## bare Ru(0001), surface Ru atom (bonded to H and 9 Ru, and to C of the adsorbate; 0.1 Å above the adsorbate-free surface's top heavy atom; one of 3 alike) beside reacted Mo(C6H6)2 (split into C12H10Mo (on Ru) and 2 × H (on Ru)), coverage 0.99 per nm²
r2SCAN+rVV10 results
remark: other products may be lower
bond length Ru-H: 1.82 Å
shortest bond length Ru-Ru: 2.62 Å
longest bond length Ru-Ru: 2.77 Å
bond length Ru-C (to the adsorbate): 2.08 Å